Ag5TeS6 [C2/m] by DFT (r2SCAN) → partial DOS of Ag 4d states at E$_F$ per eV and Ag atom 0.32, partial DOS of Te 5s states at E$_F$ per eV and Te atom 0.22, partial DOS of Te 5p states at E$_F$ per eV and Te atom 0.10, partial DOS of S 3p states at E$_F$ per eV and S atom 0.77
AlB2-type gadolinium disilicide by DFT (r2SCAN) → partial DOS of Gd 5d states at E$_F$ per eV and Gd atom 0.34, partial DOS of Gd 4f states at E$_F$ per eV and Gd atom 0.059, partial DOS of Si 3p states at E$_F$ per eV and Si atom 0.18
Hf-Co-Ga compound HfCoGa$_5$ [#123] by DFT (r2SCAN) → partial DOS of Hf 5d states at E$_F$ per eV and Hf atom 0.52, partial DOS of Co 3d states at E$_F$ per eV and Co atom 0.58, partial DOS of Ga 4s states at E$_F$ per eV and Ga atom 0.050, partial DOS of Ga 4p states at E$_F$ per eV and Ga atom 0.16
Ir2B3 [C2/m] by DFT (r2SCAN) → partial DOS of Ir 5d states at E$_F$ per eV and Ir atom 0.44, partial DOS of B 2p states at E$_F$ per eV and B atom 0.16